With r2SCAN+rVV10, we obtain for free-standing Janus WSSe ML (2H) containing P at one S site a most stable charge state for E<sub>F</sub> at midgap of -1 e. Calculations on the etch step *TiCl + HCl(g) → *TiCl-Cl + H (on 1 O) (HCl splitting its H-Cl bond; once the site has reacted with 1 HCl) on anatase TiO<sub>2</sub>(101) without adsorbates (in-plane supercell area: 1.16 nm2) with RPBE//r2SCAN+rVV10 (remark: not checked against measurements; other bonds change too; the product isn't quite the equation's) yield a ΔE from the separated reactants to the product of -0.42 eV. Calculations on As substituting for Si at the coincidence interface of Si-terminated CoSi2(111) with Ta-terminated WC-type TaN(0001) (substituting on the most compressed Si site, one solute atom per 0.86 nm², matched at 7:12 surface cells, rotated by 10.9°, TaN strained by -2.2% and -2.2%) with DFT-r2SCAN (remark: not checked against measurements; an idealized interface, with no sites tried inside the TaN) yield a segregation energy from substitutional solution in the CoSi<sub>2</sub> bulk (negative when the solute is bound) of 0.18 eV. With PBEsol (partly with r2SCAN force constants) + T-matrix and Boltzmann transport, we obtain for Pb on Si's site in diamond cubic Si (space group Fd-3m) (neutral, 1e20 defects/cm³) (remark: the same calculation in r2SCAN missed its lab check) a κ<sub>lat</sub> at 300 K with boundary scattering (L = 20 nm) of 12.0 W m⁻¹ K⁻¹, a κ<sub>lat</sub> at 300 K with boundary scattering (L = 100 nm) of 22.7 W m⁻¹ K⁻¹ and a κ<sub>lat</sub> at 300 K with boundary scattering (L = 1000 nm) of 32.8 W m⁻¹ K⁻¹.